{"compound": "H_O in a-InGaSnZnO (In:Ga:Sn:Zn = 2:1:1:2)", "method": "HSE06 (relaxed in HSE06)", "remark": "a learned potential made the glass; not checked against measurements", "standard deviation over sites of the reaction energy per H of filling the vacancy from H2 gas (charge 0 when empty and +1 when filled, Fermi level at the conduction band minimum) [eV]": 0.31, "standard deviation over sites of the reaction energy per H of filling the vacancy from H2 gas (charge +2 when empty and +1 when filled, Fermi level at the conduction band minimum) [eV]": 0.52}